r²SCAN run on tetragonal Sc6RuCo(100) (space group I4/mmm, no. 139), 6.7-Å-thick slab (remark: doubtful) finished: γ_surf = 1.47 J m-2
PBEsol run on delta-Pd2Al3, Ag_Pd, 8.33% Ag doping finished: density of states N(E) averaged over approximately E_F ± 0.4 eV = 0.234 states/eV per atom